r2SCAN meta-GGA gives MoSi2 [I4/mmm] (C11b structure, in tension along [101], other stresses relaxed) (remark: past the first instability in r2SCAN) a d_min(Mo–Si) at peak stress (neighbor pairs of the unstrained lattice) of 2.58 Å, a maximum Mo–Si bond length at peak stress (bonds as defined in the unstrained crystal) of 3.05 Å, a d_min(Si–Si) at peak stress (neighbor pairs of the unstrained lattice) of 2.64 Å and a length of the longest original Si–Si bond at the stress maximum of 2.95 Å.